Calculated properties

r2SCAN+rVV10 gives near-interface V_O, monoclinic HfO$_2$(001) on amorphous SiO$_2$ (2.2 Å into the amorphous SiO2 from interface 1, total charge 0, reaction: Si-Si + H2O → Si-OH + H-Si) (remark: one path at one site in one model; an end point may not be fully relaxed; may include a change elsewhere in the stack; not checked against measurements) a reaction energy (final less initial state) of -1.07 eV.
rev-vdW-DF2 gives TiHCpCl2 adsorbed on Al-terminated Al3Ti(110) a shortest bond from adsorbate Ti to surface Al of 2.98 Å, a shortest bond from adsorbate Ti to surface Ti of 3.00 Å, a shortest bond from adsorbate Cl to surface Al of 2.31 Å, a shortest bond from adsorbate H to surface Ti of 1.80 Å, a longest Ti-C bond length within the adsorbate of 2.41 Å and a longest C-C bond length within the adsorbate of 1.42 Å.
ωB97M-V//r2SCAN+rVV10 gives the reaction [C5H7O2]* + Hf(OiPr)4 → OiPr* + [C5H7O2]Hf(OiPr)3 (Hf(OiPr)4 = tetraisopropoxohafnium) at a full inhibitor layer of acetylacetone (enol) (bound by Hacac + NH2* → C5H7O2* + NH3; 3.4 per nm²), less one molecule per cell, on NH$_2$/NH-terminated amorphous Si$_3$N$_4$ (4.3 NH$_2$/nm², 4.3 NH/nm²) (slab cell with a surface area of 1.16 nm²) (remark: not checked against measurements; its edge-sharing tetrahedra may be unusually reactive; one patch of a glass that a learned potential made; the slab has a lower form) a transition-state energy (relative to the separated reactants) of 1.50 eV, a reaction energy (from the separated reactants to the adsorbed products) of -0.88 eV and a reaction energy (from the separated reactants to the separated products) of -0.47 eV.
rev-vdW-DF2 on r2SCAN+rVV10 geometries predicts that the reaction Si-N + HF → Si-F + H-N of one molecule with one Si-N bond in amorphous Si4O5N2 (at one 1.73 Å bond picked as typical, with the attacked Si bonded to 2 O and 2 N, and the leaving N to 3 Si at angles of 131° and 131° to the bond) (remark: the same calculation in r2SCAN+rVV10 missed its lab check on reaction energies; a learned potential made the glass; the attacked bond doesn't fully break) has a reaction energy (from the free gas and the empty glass, negative if favourable) of -0.15 eV.
HSE06-D3(BJ)//r2SCAN+rVV10 gives the reaction PH2(tBu) → C4H10P* + H* (by P-H scission, with the H going to the surface's O, opening one of the surface's Si-O bonds; PH2(tBu) = (tert-butyl)phosphine) on a-SiO$_2$ slab with 4.1 surface OH per nm² (slab cell with a surface area of 1.45 nm²) (remark: not checked against measurements; one patch of a glass that a learned potential made; the slab has a lower form) a reaction energy (from the separated reactants to the adsorbed products) of 0.33 eV.
PBE0-D3(BJ)//ωB97X-D3(BJ) gives the gas-phase dissociation BEt → B + C2H5 (remark: not checked against measurements) a bond dissociation energy at 0 K of 3.68 eV.
GGA-PBEsol predicts that pseudomorphic Pt/Au(100) (remark: the same calculation in r2SCAN+rVV10 missed its lab check on wetting; the program warned about an electronic state) has a binding energy per atom of the first monolayer against free atoms (positive if bound) of 5.66 eV.
HSE06 predicts that the N-vacancy pair (N$_{O}$–V$_{O}$) in ordered Hf$_{0.5}$Zr$_{0.5}$O$_2$ [Pc] (chemically ordered alloy, most stable configuration at every charge state) (remark: the supercell may bias an open shell's anisotropy; not checked against measurements) has a lowest principal value of the elastic dipole (positive if it expands the crystal) (charge 0) of -3.7 eV, a middle principal value of the elastic dipole (positive if it expands the crystal) (charge 0) of 0.9 eV and a highest principal value of the elastic dipole (positive if it expands the crystal) (charge 0) of 4.1 eV.
r²SCAN gives an O atom (bonded to 1 In, 1 Ga and 1 Zn; 3.54 Å from the defect) at interstitial H (charge -1; as H on metal; nearest metals Zn at 1.6 Å, In at 1.8 Å, Zn at 3.0 Å, Ga at 3.2 Å and In at 3.3 Å) in non-crystalline InGaZnO$_4$ formed by cooling at 270 kelvin per picosecond (remark: not checked against measurements; a learned potential made the glass; usually not the lowest form at this charge; includes a lasting rearrangement of the glass; without the cell's charged background, about 0.2 eV higher per unit of positive charge; with the core hole its sign may differ) an initial-state O 1s binding-energy shift (relative to its element's mean in the defect-free film) of -0.50 eV and an initial-state O 1s binding-energy shift (relative to the same atom without the defect) of -0.34 eV.
r2SCAN ΔSCF on r2SCAN+rVV10 geometries predicts that a surface Ru atom (bonded to 2 H and 9 Ru, and to F of the adsorbate; level with the adsorbate-free surface's top heavy atom; one of 3 alike) beside reacted XeF2 (split into Xe (with no bond to the surface), F (on Ru) and HF (with H from the slab, with no bond to the surface)) on Ru(0001), with a full layer of H in fcc hollows (coverage 0.99 per nm²) (remark: its lab check passed, but had no case like this; other products may be lower) has a core-level Ru 3d5/2 binding energy (from the Fermi level, calibrated to one measured line) of 279.90 eV, a core-level Ru 3d5/2 binding-energy shift (relative to the substrate's own line) of -0.10 eV, an initial-state part of the Ru 3d5/2 shift (relative to the substrate's own line) of -0.01 eV and a final-state (screening) part of the Ru 3d5/2 shift (relative to the substrate's own line) of -0.09 eV.
ωB97M(2) with measured sublimation enthalpies and rev-vdW-DF2's formation energy of the solid gives the reaction Mo(CO)6(g) + 2 SiHCl3(g) + 2 H2(g) → MoSi2(s) + 6 CO(g) + 6 HCl(g) (remark: the same calculation in ωB97M-V missed its lab check) a reaction enthalpy at 298 K of 6.03 eV.
RPBE on r2SCAN geometries predicts that interstitial Co (Co$_{i}$) diffusion in Ta (tantalum metal) [Im$\bar{3}$m] (remark: the same calculation in r2SCAN missed its lab check) has an energy of the highest saddle above the substitutional guest of 2.43 eV.
HSE06 gives the P21/c phase of Hf$_{0.5}$Zr$_{0.5}$O$_2$ (0 GPa, Hf$_{16}$Zr$_{16}$O$_{64}$ quasirandom supercell, single configuration) a shortest edge of the pseudocubic cell of 5.138 Å, a middle edge of the pseudocubic cell of 5.186 Å and a longest edge of the pseudocubic cell of 5.313 Å.
r2SCAN with HSE06 band edges gives boron on the copper site in cuprite (Cu2O) (under the most favourable growth conditions for the dopant, Δμ_B = -4.19 eV and Δμ_Cu = 0 eV relative to the elemental phases) (remark: not checked against measurements) a formation energy with Fermi level at valence band top (charge +2) of 3.35 eV, a formation energy with Fermi level at valence band top (charge +1) of 3.74 eV, a formation energy with Fermi level at valence band top (charge 0) of 4.69 eV and a formation energy with Fermi level in mid gap of 4.69 eV.
rev-vdW-DF2//r2SCAN+rVV10 gives the ligand transfer O* + CF4 → O-CF3* + F*, which hands F to a top Al atom (originally bonded to 3 O) on α-Al$_2$O$_3$ (0001), clean surface (A = 1.37 nm² per surface cell) (remark: not checked against measurements) an activation barrier (from the adsorbed state) of 1.61 eV, a transition-state energy (relative to the separated reactants) of 1.30 eV and an overall barrier (largest rise from any state to a later one) of 1.61 eV.
LDA + Kubo-Greenwood on PBEsol geometries gives vacancies created by randomly removing Si atoms in VSi$_2$ (vanadium disilicide) [P6$_2$22] (mean over directions with stationary atoms, defect-to-lattice-site ratio 5.8:100, or 9% of the silicon positions) (remark: not checked against measurements; the host has few or slow carriers, so it may be off severalfold) a residual resistivity of 165 μΩ cm and a residual resistivity per defect concentration of 28 μΩ cm per % of sites.